Computed values

The reaction Hf* + F* + HCl(g) → HfCl* + HF(g) at the added Hf atom (originally bonded to 6 F) on HfF4(100) with one added HfF4 unit (1.52 nm² cell) was studied in RPBE//r2SCAN+rVV10 (remark: not checked against measurements), where its reaction energy of the ligand's uptake equals 0.33 eV.
An O atom (bonded to 2 Ga and 1 Zn; 2.66 Å from the defect) at interstitial H (charge -1; as H on metal; nearest metals Ga at 1.7 Å, Zn at 1.8 Å, Zn at 2.1 Å, Zn at 3.3 Å and Ga at 3.7 Å) in low-density a-InGaZnO4 model with ρ = 5.53 g·cm⁻³ was studied in r2SCAN meta-GGA (remark: not checked against measurements; a learned potential made the glass; usually not the lowest form at this charge; includes a lasting rearrangement of the glass; without the cell's charged background, about 0.2 eV higher per unit of positive charge; with the core hole its sign may differ), where its initial-state O 1s binding-energy shift (relative to its element's mean in the defect-free film) equals 0.00 eV and its initial-state O 1s binding-energy shift (relative to the same atom without the defect) equals -0.26 eV.
CH3CHCO(ads) on Co(0001) was studied in r2SCAN+rVV10//rev-vdW-DF2 (remark: the same calculation in rev-vdW-DF2 missed its lab check), where its adsorption energy (negative if bound) equals -1.66 eV and its formation energy (against CH4(g), H2O(g) and H2(g)) equals 3.39 eV.
gaseous Cr(tfac)3 (tfac: trifluoroacetylacetonato) was studied in ωB97M-V//PBE0-D3(BJ), where its ground-state spin multiplicity equals 4.